DFT results

C2H2 adsorbed on Si-terminated tetragonal MoSi2(112) precovered with 7.3 Si per nm², 1.24 nm² cell by r2SCAN+rVV10//rev-vdW-DF2 (remark: the same calculation in rev-vdW-DF2 missed its lab check on clean surfaces; the surface itself rearranges; the layer rearranges into a lower form than its reference; the search may have missed a lower arrangement of the layer) → adsorption energy (negative if bound) -2.78 eV, change in adsorption energy from the clean surface (positive if weaker) -0.20 eV
otherwise H-covered Si(110), band of the bend of GeH bonded to two Ge and two Si (2 modes per cell) at the reacting site after the step GeH3* → GeH* + H2(g) (at two bonded surface atoms (Ge-GeH3 and Ge-H)), 1.3 nm² cell by rev-vdW-DF2 (remark: the product may have lower forms) → harmonic wavenumber (intensity-weighted mean) 546 cm-1
pristine (100) surface of TiN, reaction [C2H5S]* + Ru(tmm)(CO)3 → [C2H5S]Ru(tmm)(CO)2* + CO (Ru(tmm)(CO)3 = tricarbonyl(trimethylenemethane)ruthenium) at a full inhibitor layer of ethanethiol (bound by EtSH → C2H5S* + ½ H2; 5.0 per nm²), less one molecule per cell,, 1.78 nm² cell by optB88-vdW//r2SCAN+rVV10 (remark: not checked against measurements; the separated products may be too high) → reaction energy (from the separated reactants to the separated products) 0.29 eV
NiAl (nickel monoaluminide) (Pm-3m), unsupported (110) film with a thickness of 2.23 nm, made, 11 atomic layers by DFT-r2SCAN → relaxed interlayer spacing (layers 1 and 2 from the top) 2.016 Å, relaxed interlayer spacing (layers 2 and 3 from the top) 2.014 Å, relaxed interlayer spacing (layers 3 and 4 from the top) 2.029 Å
H-precovered InN(0001), reaction SiH4(g) + H* → SiH3* + H2(g) (exchange with a surface group; the molecule's Si atom gives one of its own H atoms to the leaving group, and takes the surface's) at a surface In atom, H on three top atoms in four, 1.30 nm² cell by r2SCAN+rVV10 (remark: the saddle covers only part of the step) → zero-point correction to the activation barrier (from the adsorbed state) -0.06 eV, zero-point correction to the transition-state energy (relative to the separated reactants) -0.04 eV
wurtzite-type ZnO containing 8.33 at.% substitutional selenium on an anion basis, stress-free, Zn48O44Se4 cell by DFT-HSE06 (remark: not checked against measurements) → static permittivity perpendicular to c (at fixed strain) 8.78, static permittivity along c (at fixed strain) 10.04
reaction Ta(N(CH3)2)2N* + H* → Ta(N(CH3)2)N* + HN(CH3)2* on N-terminated ε-TaN(10-11) by rev-vdW-DF2 (remark: this method puts whole depositions too far uphill) → reaction energy (each species adsorbed separately) 1.24 eV
thiospinel Zr2CuS4, r2SCAN structure by HSE06 + Boltzmann transport with a constant mean free path (remark: the same calculation in r2SCAN missed its lab check) → apparent carrier density from the size of the mean Hall coefficient at 295 K 0.758 ×10²² cm⁻³, Hall mobility at 295 K per nm of mean free path 3.68 cm²/(V s)
organosilicate glass (SiCOH) with CH3/Si = 2/3 (Si27C18O45H54 model), reaction Si-O + H2S → Si-SH + H-O of one molecule with one Si-O bond, at one 1.63 Å bond picked as typical, with the attacked Si bonded to 3 O and 1 C, and the leaving O to 2 Si at an angle of 148° to the bond by rev-vdW-DF2 on r2SCAN+rVV10 geometries (remark: barely checked against measurements; the glass is a bond-switching model; probably about 0.2 eV too low, to judge by coupled cluster on molecules) → transition-state energy (relative to the free gas and the empty glass) 1.98 eV, activation barrier (from the molecule's lowest state beside the bond) 1.91 eV
the gas-phase dissociation ZnEt(SMe)⁺ → Zn(SMe)⁺ + C2H5 by ωB97M-V//ωB97X-D3(BJ) (remark: not checked against measurements) → dissociation energy at 0 K 2.14 eV
one Co atom on free-standing graphene with a six-atom hole (one ring) by r2SCAN+rVV10 (remark: not checked against measurements; the atom falls into the opening, which then holds it; leaving the opening costs more) → barrier to pass through the sheet from where it lands 0.00 eV
the reaction RuCl4* + AlH3* → AlH3Cl* + RuCl3* on Ru(0001) by RPBE//rev-vdW-DF2 (remark: the saddle is only one stage's, and another may be higher; DFT didn't follow the whole path) → activation barrier from the separately adsorbed reactants 0.53 eV
MoCp2 adsorbed on Mo(110) by rev-vdW-DF2 → net Bader charge on the adsorbate -1.13 e, work function change on adsorption (one adsorbate per 1.75 nm²) -0.83 eV, highest harmonic wavenumber of the adsorbate 3145 cm-1
electron-induced dipolar dissociation of gaseous CF3Cl into Cl⁻ and CF3⁺ by PBE0-D3(BJ)//ωB97X-D3(BJ) (remark: not checked against measurements) → thermochemical threshold energy at 0 K 9.18 eV
polar o-Hf0.5Zr0.5O2 co-doped on the cation sublattice with Gd (6.25%) and Ta (6.25%), stress-free, one quasi-random Hf14Zr14Gd2Ta2O64 cell, single domain, axis 1 the long one and 3 along the polarization as counted from fluorite by DFT-r2SCAN (remark: not checked against measurements) → piezoelectric constant d33 -2.0 pm/V, piezoelectric constant d31 -4.4 pm/V, piezoelectric constant d32 -2.1 pm/V, piezoelectric constant d15 -3.7 pm/V, piezoelectric constant d24 8.2 pm/V, piezoelectric constant d33,f of a clamped film (along c) -3.91 pm/V
gas-phase reaction NiCl2 + SiH4 → NiHCl + SiH3Cl by PBE0-D3(BJ) (remark: not checked against measurements) → reaction enthalpy at 298 K 63.8 kJ/mol, reaction entropy at 298 K and 1 bar 30 J/(mol K)